Calculated properties

## Mn3Ru3In2C2 (P4mm)
GGA-PBE results
net magnetic moment μ: 0.76 Bohr magnetons per atom

## cubic PbNbO3 (Pm-3m), -2.4% biaxial strain in the (001) plane
GGA-PBEsol results
crystal density: 9.041 g/cm³
average distance from each atom to its closest neighbor: 2.151 Å
shortest O–neighbor distance in the first coordination shell: 1.971 Å
longest O–X distance (X = first-shell neighbor): 2.057 Å
strain perpendicular to the (001) plane: 1.867 %